AlGe6VO16 [Pmmm]
functional: r²SCAN+rVV10
ΔHf: -2.1 eV per atom

MgBiBa2O6 [Fm-3m]
functional: r²SCAN
maximum local moment m_max: 0.17 Bohr magnetons
magnetization: 0.08 T
magnitude of the spin polarisation of the Fermi-level density of states: 100 %
min(E_non-FM) − EFM: 8 meV per magnetic atom

ScSeS [Immm], (011) surface
functional: GGA-PBE
surface energy σ: 0.3 J m-2

Mn8Sr8O21 [Pmm2]
functional: r²SCAN+U
mean atomic volume: 13 Å³ per atom

Bi3Ni11As10 [R-3m], (0001) surface
functional: RPBE
ΔE_ads(OH) at the RPBE level: 0.44 eV

CuPd (B2) system at a degree of Pd richness of 1
functional: GGA-PBE
work-function variation: 129 meV
mean surface stress ⟨f⟩: 1.56 N/m

B2 TlY
functional: GGA-PBE
density: 8.86 g cm⁻³
E_compound − E_competing phases: -19 meV/atom
cohesive energy per atom: 3.48 eV per atom
density of states at the Fermi level: 0.80 per eV per atom

Sn in Si(001) (strain −1%, Δμ_F = −0.27 eV)
functional: LDA
surface energy γ: 0.946 J m-2
surface-clearing potential: -0.700 eV
distance in chemical potential to a phase boundary: 0.047 eV
energy change upon segregation ΔE_seg: -0.0950 eV